Calculations on Pt2Pd2Al3Zn in Fmm2 with GGA-PBEsol yield a mean nearest-neighbour (NN) distance of aluminum for a coordination number of 12 of 2.765 Å.
With PBE+D3(BJ), we obtain for Al3InSb2Bi2 in Fmm2 a mean nearest-neighbour (NN) distance of aluminum for a coordination number of 12 of 3.415 Å.
With GGA-PBE, we obtain for Cu6AlSn in Pmm2 a mean nearest-neighbour (NN) distance of aluminum for a coordination number of 12 of 2.650 Å.